At the r2SCAN meta-GGA level, Cr₅B₄ (Immm) shows a crystal density of 6.40 g/cm³, an energy relative to competing phases of 48 meV atom⁻¹, a cohesive energy of the solid of 5.02 eV atom⁻¹ and a DOS at the Fermi level of 0.55 per eV per atom.

According to r2SCAN meta-GGA, BaRh2SiS6 (P-1) has a crystal density of 4.19 g/cm³, an energy relative to competing phases of 53 meV atom⁻¹ and a cohesive energy of the solid of 4.58 eV atom⁻¹.

At the r2SCAN+U level, VMoO₃ (R3c) shows a crystal density of 5.85 g/cm³ and an energy relative to competing phases of 18 meV atom⁻¹.

At the r2SCAN meta-GGA level, FePdPt (P4mm) shows a crystal density of 13.86 g/cm³, an energy relative to competing phases of 17 meV atom⁻¹, a cohesive energy of the solid of 5.04 eV atom⁻¹ and a DOS at the Fermi level of 0.70 per eV per atom.

At the r2SCAN+rVV10 level, NiAs-type TiAs shows a crystal density of 5.84 g/cm³, a cohesive energy of the solid of 5.06 eV atom⁻¹ and a DOS at the Fermi level of 0.79 per eV per atom.

In the lab, B2S3 (amorphous, vitreous) shows a density of 1.55 g/cm³. In the lab, B2S3 (phase not stated) shows a cohesive energy of 4.4 eV per atom (heats of formation). According to r2SCAN meta-GGA, B₂S₃ (P1) has a crystal density of 0.82 g/cm³, an energy relative to competing phases of 28 meV atom⁻¹ and a cohesive energy of the solid of 4.72 eV atom⁻¹.

At the r2SCAN+rVV10 level, Be₃Bi₂P₄ (P1̄) shows a crystal density of 5.30 g/cm³, an energy relative to competing phases of 72 meV atom⁻¹, a cohesive energy of the solid of 3.66 eV atom⁻¹ and a DOS at the Fermi level of 0.04 per eV per atom.

At the r2SCAN meta-GGA level, Mn₆IrGa (Fm3̄m) shows a crystal density of 8.72 g/cm³, an energy relative to competing phases of 42 meV atom⁻¹, a cohesive energy of the solid of 3.89 eV atom⁻¹ and a DOS at the Fermi level of 0.75 per eV per atom.

At the r2SCAN meta-GGA level, Mn₂FeB₂ (P4/mbm) shows a crystal density of 6.96 g/cm³, an energy relative to competing phases of 37 meV atom⁻¹, a cohesive energy of the solid of 5.04 eV atom⁻¹ and a DOS at the Fermi level of 0.52 per eV per atom.

At the r2SCAN meta-GGA level, TiRu₃B₂ (Pnma) shows a crystal density of 9.18 g/cm³, an energy relative to competing phases of 48 meV atom⁻¹, a cohesive energy of the solid of 6.50 eV atom⁻¹ and a DOS at the Fermi level of 0.58 per eV per atom.

According to r2SCAN+rVV10, CaAuAs (P6₃/mmc) has a crystal density of 7.86 g/cm³, an energy relative to competing phases of -115 meV atom⁻¹, a cohesive energy of the solid of 4.01 eV atom⁻¹ and a DOS at the Fermi level of 0.03 per eV per atom.

According to r2SCAN meta-GGA, SnGe₂ (C2/m) has a crystal density of 5.47 g/cm³, an energy relative to competing phases of 29 meV atom⁻¹, a cohesive energy of the solid of 3.64 eV atom⁻¹ and a DOS at the Fermi level of 0.00 per eV per atom.

In experiments on B2O3 (amorphous, vitreous), the density is 1.8766 g/cm³ (273 K). In experiments on B2O3 (phase not stated), the cohesive energy is 754.43 kcal/mol, or 6.5431 eV per atom (single crystal, atomization enthalpy at 298.15 K). At the r2SCAN+rVV10 level, B₂O₃ (Cc) shows a crystal density of 1.61 g/cm³, an energy relative to competing phases of 59 meV atom⁻¹ and a cohesive energy of the solid of 6.75 eV atom⁻¹.

According to r2SCAN meta-GGA, TiC₃₀Sb₃Te₆ (P3) has a crystal density of 4.14 g/cm³, an energy relative to competing phases of 18 meV atom⁻¹, a cohesive energy of the solid of 6.42 eV atom⁻¹ and a DOS at the Fermi level of 0.01 per eV per atom.

At the r2SCAN+rVV10 level, In2BiSb (P2/m) shows a crystal density of 6.71 g/cm³, an energy relative to competing phases of 52 meV atom⁻¹ and a DOS at the Fermi level of 0.03 per eV per atom.

According to r2SCAN meta-GGA, Er2Mn3Si (R-3m) has a crystal density of 7.96 g/cm³, an energy relative to competing phases of 81 meV atom⁻¹ and a DOS at the Fermi level of 0.65 per eV per atom.

According to r2SCAN meta-GGA, Mn₂CrS₃ (C2/c) has a crystal density of 4.27 g/cm³, an energy relative to competing phases of 67 meV atom⁻¹ and a cohesive energy of the solid of 4.12 eV atom⁻¹.

At the r2SCAN meta-GGA level, MnCoGa (Pnma) shows a crystal density of 7.92 g/cm³, an energy relative to competing phases of 29 meV atom⁻¹, a cohesive energy of the solid of 3.82 eV atom⁻¹ and a DOS at the Fermi level of 0.53 per eV per atom.

At the r2SCAN meta-GGA level, SrLa₂ZnO₅ (C2/m) shows a crystal density of 6.10 g/cm³, an energy relative to competing phases of 24 meV atom⁻¹ and a cohesive energy of the solid of 5.87 eV atom⁻¹.

At the r2SCAN+U level, Ca2FeMoO6 (P-1) shows a crystal density of 4.68 g/cm³ and an energy relative to competing phases of 25 meV atom⁻¹.

In the lab, FeSi2 (P4/mmm) shows a density of 4.99 g/cm³ (ferdisilicite (tetragonal)). According to r2SCAN meta-GGA, FeSi₂ (P4/mmm) has a crystal density of 5.06 g/cm³, a cohesive energy of the solid of 4.88 eV atom⁻¹ and a DOS at the Fermi level of 0.301 per eV per atom.

At the r2SCAN meta-GGA level, Mn2FeCo2 (R-3m) shows a crystal density of 7.77 g/cm³, an energy relative to competing phases of 153 meV atom⁻¹, a cohesive energy of the solid of 4.19 eV atom⁻¹ and a DOS at the Fermi level of 0.68 per eV per atom.

At the r2SCAN meta-GGA level, Sc₂TiAl (I4/mmm) shows a crystal density of 3.40 g/cm³, an energy relative to competing phases of 79 meV atom⁻¹, a cohesive energy of the solid of 4.30 eV atom⁻¹ and a DOS at the Fermi level of 0.42 per eV per atom.

Experimentally, GeO2 (P3121) has a density of 4.228 g/cm³ (α-quartz type, 298 K). According to r2SCAN+U+rVV10, quartz-type GeO₂ has a crystal density of 4.39 g/cm³.

According to r2SCAN+rVV10, Cu₂Au₂O₃ (I4₁/amd) has a crystal density of 10.29 g/cm³ and a cohesive energy of the solid of 3.95 eV atom⁻¹.

At the r2SCAN meta-GGA level, CeAlBO₅ (P2₁/c) shows a crystal density of 4.73 g/cm³ and a cohesive energy of the solid of 6.68 eV atom⁻¹.

According to r2SCAN meta-GGA, MgPtSn₂ (Cmcm) has a crystal density of 8.86 g/cm³, an energy relative to competing phases of 138 meV atom⁻¹, a cohesive energy of the solid of 3.89 eV atom⁻¹ and a DOS at the Fermi level of 0.29 per eV per atom.

According to r2SCAN+U, Cr3V5O12 (I213) has a crystal density of 4.87 g/cm³.

According to r2SCAN meta-GGA, Cu2NbO4F (P21/c) has a crystal density of 5.34 g/cm³, an energy relative to competing phases of 32 meV atom⁻¹ and a cohesive energy of the solid of 5.21 eV atom⁻¹.

At the r2SCAN+rVV10 level, Bi₂Ge₂S₅ (R3̄m) shows a crystal density of 5.30 g/cm³, an energy relative to competing phases of 138 meV atom⁻¹ and a cohesive energy of the solid of 3.42 eV atom⁻¹.

Measurements on BaTe (Fm-3m) find a density of 5.13 g/cm³ (298 K) and a cohesive energy of 707 kJ/mol (heats of formation). At the r2SCAN meta-GGA level, rocksalt BaTe shows a crystal density of 4.99 g/cm³ and a cohesive energy of the solid of 4.27 eV atom⁻¹.

At the r2SCAN+rVV10 level, TiIr₂O₇ (P2₁/c) shows a crystal density of 8.31 g/cm³, an energy relative to competing phases of 76 meV atom⁻¹, a cohesive energy of the solid of 5.54 eV atom⁻¹ and a DOS at the Fermi level of 0.24 per eV per atom.